Computed values

According to r2SCAN meta-GGA, Ti on C's site in 4H-SiC (space group P63mc) (4H polytype, hexagonal (h) C site, charge +1, 1 unpaired electron, Ti relaxed off the site, like an interstitial beside a vacancy) has a distance from Ti to Si (the nearest Si among the neighbors of Ti and of its starting site) of 2.19 Å, a stretching force constant between Ti and Si (the nearest Si among the neighbors of Ti and of its starting site) of 17.0 eV/Å², a distance from Ti to C (the 2 nearest C among the neighbors of Ti and of its starting site) of 2.19 Å, a stretching force constant between Ti and C (the 2 nearest C among the neighbors of Ti and of its starting site) of 7.3 eV/Å², a distance from Ti to Si (the 2nd to 3rd nearest Si among the neighbors of Ti and of its starting site) of 2.30 Å and a stretching force constant between Ti and Si (the 2nd to 3rd nearest Si among the neighbors of Ti and of its starting site) of 12.5 eV/Å².